DFT results

At the SevenNet-l3i5 (machine-learned potential) level, Hg₂PBr (#160) shows a lowest zone-centre optic mode frequency (negative when imaginary) of 25.95 1/cm.
At the EAM (force field) level, B2 CoFe (Pm-3m) (-2% biaxial strain in the (001) plane) shows a strain energy of 3.545 meV atom⁻¹ and a mean in-plane normal stress in the tension-positive convention of -2.424 GPa.